{"compound": "low-density a-InGaZnO4 model with ρ = 5.53 g·cm⁻³", "system": "In atom (neighbours O at 2.03, 2.05, 2.07 and 2.13 Å; nearest metal Zn at 3.11 Å; 2.36 Å from the defect) at an O vacancy (charge +2; the missing O was bonded to 2 In and 1 Ga; nearest metals In at 2.4 Å, In at 2.5 Å, Ga at 2.9 Å, Ga at 3.0 Å and Zn at 3.1 Å)", "method": "r²SCAN ΔSCF", "remark": "not checked against measurements; a learned potential made the glass; without the cell's charged background, about 0.2 eV higher per unit of positive charge", "core-electron binding energy shift ΔCEBE of In 3d from the In mean in the defect-free film [eV]": 0.71}